First-principles data

With r²SCAN+rVV10, we obtain for cubic silver platinum selenide AgPtSe2 (Fd-3m, No. 227) a formation energy of -0.19 eV per atom.
Calculations on rhombohedral lithium beryllium aluminum oxide LiBeAlO3 (R3m, No. 160) with r²SCAN yield a density of 3.29 g/cm³, an energy above competing phases of 27 meV/atom and a cohesive energy of 5.86 eV/atom.
With r²SCAN, we obtain for cubic copper titanium telluride CuTi2Te4(311) surface (Fd-3m, No. 227) a surface energy of 0.48 J/m².
Calculations on Mo2S5 (Cmcm) with r²SCAN+rVV10 yield a net magnetic moment of 0.00 μB per atom.